Computed values

MgMnN3Zn in No. 9, spins alternating (001) planes by r²SCAN (remark: doubtful: it includes the strain energy of another functional's geometry) -> total energy relative to the ferromagnetically initialized calculation 62.21 meV per Mn atom
Al2InN4Y in No. 10 by SevenNet-l3i5 (machine-learned potential) -> average volume per atom 11 Å³ per atom
zinc-blende SiGe in F-43m by PBEsol (remark: doubtful: it includes the strain energy of another functional's geometry) -> formation enthalpy 0.0 eV/atom
HfZrTi2O8 in P-4m2 by PET-OMAD-S (machine-learned potential) -> average volume per atom 13 Å³ per atom
Ga2Pd2Sm in No. 139 by r²SCAN -> magnetization M 1.2 μ_B/atom
ordered PdSe0.5Te0.5 in No. 187, +1% biaxial strain in the (0001) plane by LDA -> D(E) averaged from about 0.2 eV below to about 0.2 eV above EF 0.567 states/eV per atom
Se in C2/m, at 1 GPa by LAK (remark: doubtful) -> D(E) averaged from about 0.2 eV below to about 0.2 eV above EF 0.091 states/eV per atom
dhcp Al, at 3 GPa by MEAM (force field) -> lowest zone-center optical phonon frequency (negative if imaginary) 98.07 cm^-1